First-principles data

amorphous InGaZnO₄ with a low mass density of 5.53 g cm⁻³, O atom (neighbours Zn at 2.02 Å (which has 3 O), In at 2.14 Å (5 O), In at 2.26 Å (5 O), In at 2.30 Å (6 O); 2.39 Å from the defect) at an O vacancy holding one H (charge +1; as H on metal; the missing O was bonded to 1 In and 2 Zn; nearest metals Zn at 1.5 Å, Zn at 1.6 Å, In at 2.5 Å, Ga at 2.9 Å and Zn at 3.4 Å) by DFT-r2SCAN (remark: such values missed their lab check; a learned potential made the glass; the sign means little, as η is near 1) => NQCC C_Q for ¹⁷O 1.90 MHz, quadrupolar asymmetry parameter ηQ 0.87